First-principles data

Sr2Ca2Mg3 (Cmmm) | r2SCAN meta-GGA | abs(C_Q) for Ca: 0.716 MHz | highest pure quadrupole resonance frequency of calcium: 0.146 MHz
C₁₂H₁₄CoLiN₁₀O₂ (C2/c) | r2SCAN+rVV10 | abs(C_Q) for Co: 6.56 MHz | highest pure quadrupole resonance frequency of cobalt: 1.37 MHz | principal EFG component V_zz at the O site: -12.6 ×10²¹ V/m² | EFG asymmetry (O): 0.82 | abs(C_Q) for O: 7.77 MHz | highest pure quadrupole resonance frequency of oxygen: 2.12 MHz
MnAl₂I₈ (C2/m) | r2SCAN+U+rVV10 | abs(C_Q) for Al: 3.64 MHz | highest pure quadrupole resonance frequency of aluminum: 1.01 MHz
CrZrNbO₆ (P4₂nm) | r2SCAN+U | abs(C_Q) for Zr: 29.6 MHz | highest pure quadrupole resonance frequency of zirconium: 8.73 MHz | principal EFG component V_zz at the Nb site: -5.45 ×10²¹ V/m² | EFG asymmetry (Nb): 0.67 | abs(C_Q) for Nb: 42.2 MHz | highest pure quadrupole resonance frequency of niobium: 6.77 MHz
ScTaGa (P4/nmm) | r2SCAN meta-GGA | abs(C_Q) for Ta: 150 MHz | highest pure quadrupole resonance frequency of tantalum: 32.2 MHz | principal EFG component V_zz at the Ga site: -3.69 ×10²¹ V/m² | EFG asymmetry (Ga): 0.00 | abs(C_Q) for Ga: 15.3 MHz | highest pure quadrupole resonance frequency of gallium: 7.63 MHz